Task: estimate the DFT-r2SCAN result for molybdenum diffusing by the vacancy mechanism in cubic RuSi [Pm-3m, no. 221] (Si-site substitutional–vacancy pair, vacancy also on the Si site).
Answer: q_Bader(Mo) at the transition state 0.08 e, μ(Mo) at the transition state 0.04 Bohr magnetons, relaxation volume ΔV_rel at the transition state 8.3 Å3, d_min(Mo-Si) at the TS 2.27 Å and d_min(Mo-Ru) at the TS 2.44 Å

Task: estimate the r2SCAN on r2SCAN+rVV10 geometries result for a surface Mo atom (bonded to 2 O and 10 Mo, and to N of the adsorbate; 1.0 Å below the adsorbate-free surface's top heavy atom) beside intact adsorbed Ti(NMe2)4 on Mo(110) slab with a p(2×1) array of O adatoms in threefold-coordinated hollows (½ monolayer) (0.89 nm⁻² coverage) (remark: at best metastable, as a reacted form is lower).
Answer: ground-state Bader charge of Mo 0.71 e and QTAIM charge of Mo in the presence of the core hole, including the hole's charge 0.24 e

Task: estimate the DFT-r2SCAN result for interstitially incorporated Mo in amorphous Y₂Si₂O₇ (charge state +3, ground-state site in each structural model, averaged over models) (remark: a learned potential made the glass).
Answer: Bader charge of Mo 1.91 e and spin moment of the whole cell (N↑ − N↓) 3 Bohr magnetons

Task: estimate the DFT-r2SCAN result for an extra Mo atom in amorphous La2Si2O7 (charge +3, mean over cells' lowest sites) (remark: a learned potential made the glass).
Answer: Bader charge of Mo 1.81 e and spin moment of the whole cell (N↑ − N↓) 2 Bohr magnetons